Calculated properties

[PET-OMat-S (machine-learned potential)] Pb₃SbZr₅ (P6₃/mcm, No. 193), Al substitutional on Pb, 1 in 12: energy of substitution = -0.11 eV